At the DFT (PBEsol) level, an antimony substitutional on gallium in Ti2GaN MAX phase (1/8 substitution) shows a N(E) within ~0.4 eV of E_F of 0.455 states/eV per atom.